Simulation summary

Compound, Symmetry, System, Method, Result
Cd2S2TeZn, P3m1, +1.5% uniaxial strain along [1-100], PBEsol, elastic strain energy 0.647 meV/atom; uniaxial stress (tension positive) 0.682 GPa
HgPb2S5Sn2, Cm, +0.5% biaxial strain in the (001) plane, r²SCAN, elastic strain energy 0.183 meV/atom; mean in-plane stress σ_∥ (positive = tensile) 0.278 GPa
Ag2Au2BaSe8Sn2Sr, P2, "+2% biaxial strain in the (001) plane, other dimensions held", r²SCAN, elastic strain energy 5.104 meV/atom; mean in-plane stress σ_∥ (positive = tensile) 1.452 GPa
Bi3In2Sb, P-6m2, "-4.5% uniaxial strain along [0001], other dimensions held", PET-MAD-S 1.6 (machine-learned potential), elastic strain energy 14.66 meV/atom; uniaxial stress (tension positive) -4.092 GPa